First-principles data

crystal  space group  case  functional  result
Tl2Cu2TiSe4  P42/mcm  temperature: 300  Boltzmann equation in PET-MAD, on a structure that the potential relaxed and DFT didn't  average lattice thermal conductivity at 300 K from the Boltzmann transport equation with a machine-learned potential 0.45 W/(m K); κ_L along the highest-κ_L direction (BTE, MLIP, 300 K) 0.57 W/(m K); lowest directional lattice thermal conductivity at 300 K from the Boltzmann transport equation with a machine-learning interatomic potential 0.21 W/(m K); max-to-min anisotropy ratio of the phonon thermal conductivity at 300 K from BTE calculations with a machine-learned force field 2.72; isotropic average of κ_l at 300 K in the absence of isotopic disorder (MLFF-based Boltzmann transport calculation) 0.45 W/(m K); average phonon broadening relative to mode frequency at 300 K from the BTE with a machine-learning force field 7.1 %
SnSeS  P-3m1  temperature: 300  Boltzmann equation in PET-MAD, on a structure that the potential relaxed and DFT didn't  average lattice thermal conductivity at 300 K from the Boltzmann transport equation with a machine-learned potential 7.12 W/(m K); κ_L along the highest-κ_L direction (BTE, MLIP, 300 K) 10.62 W/(m K); isotropic average of κ_l at 300 K in the absence of isotopic disorder (MLFF-based Boltzmann transport calculation) 7.24 W/(m K); average phonon broadening relative to mode frequency at 300 K from the BTE with a machine-learning force field 2.3 %; relative weight of the Wigner coherence term in κ_lat at 300 K (BTE with an ML interatomic potential) 2 %; 4ph share of the total scattering rate of heat-carrying phonons at 300 K (phonon BTE with an ML potential) 5 %
Rb2Pd3Se4  Fddd  temperature: 300  Boltzmann equation in PET-MAD, on a structure that the potential relaxed and DFT didn't  average lattice thermal conductivity at 300 K from the Boltzmann transport equation with a machine-learned potential 0.87 W/(m K); κ_L along the highest-κ_L direction (BTE, MLIP, 300 K) 1.24 W/(m K); lowest directional lattice thermal conductivity at 300 K from the Boltzmann transport equation with a machine-learning interatomic potential 0.23 W/(m K); max-to-min anisotropy ratio of the phonon thermal conductivity at 300 K from BTE calculations with a machine-learned force field 5.28; isotropic average of κ_l at 300 K in the absence of isotopic disorder (MLFF-based Boltzmann transport calculation) 0.89 W/(m K); average phonon broadening relative to mode frequency at 300 K from the BTE with a machine-learning force field 2.4 %
lithium scandium tetrafluoride (LiScF4)  I41md  temperature: 300  Boltzmann equation in PET-MAD (on a structure that the potential relaxed and DFT didn't)  average lattice thermal conductivity at 300 K from the Boltzmann transport equation with a machine-learned potential 2.30 W/(m K); κ_L along the highest-κ_L direction (BTE, MLIP, 300 K) 2.50 W/(m K); lowest directional lattice thermal conductivity at 300 K from the Boltzmann transport equation with a machine-learning interatomic potential 2.00 W/(m K); max-to-min anisotropy ratio of the phonon thermal conductivity at 300 K from BTE calculations with a machine-learned force field 1.21; isotropic average of κ_l at 300 K in the absence of isotopic disorder (MLFF-based Boltzmann transport calculation) 2.30 W/(m K); average phonon broadening relative to mode frequency at 300 K from the BTE with a machine-learning force field 7.3 %